Calculated properties

1. Pmc21 MgZnO$_2$ doped with 1.3×10^21 cm^-3 Nb on Zn sites (6.25% substitution), ordered alloy, periodically repeated neutral dopants, lattice constants fixed at the undoped r2SCAN values, no SOC: HSE06 on r2SCAN geometries (remark: not checked against measurements) band centre of the majority-spin Nb d states in the conduction band above the VBM 6.37 eV, lower edge of the majority-spin Nb d band in the conduction band relative to the VBM 6.25 eV, E$_{top}$(majority-spin Nb d, CB) − E$_{VBM}$ 6.49 eV, percent occupancy of the majority-spin Nb d resonant level in the conduction band 0.0 %, niobium share of the majority-spin Nb d band in the conduction band 64 %